Benchmark for LiHo3GeS7 (P63)

### Density
| source | value | notes |
|---|---|---|
| r2SCAN | 5.51 g/cm³ | calculated |
| measured | 5.556 g/cm³ | hexagonal, X-ray density |